{"compound": "initially clean m-WO₃(001) after O → 2 Br exchange at 5.5 O sites per nm²", "system": "1.08 nm² surface cell", "method": "r²SCAN+rVV10", "remark": "a rebuilt layer, which a real surface needn't reach; from a provisional projection", "mean Br-W ICOHP for added Br bonded to 1 W [eV]": -4.47, "ICOBI_avg (Br–W) for added Br with 1 Br–W bonds": 0.90}